Computed values

DFT (PBEsol) gives AlHg2CuTe4 [No. 31] a volume per atom of 31 Å3/atom.
PET-OMAD-S (machine-learned potential) gives Nb2TaGe2 [No. 127] a volume per atom of 16 Å3/atom.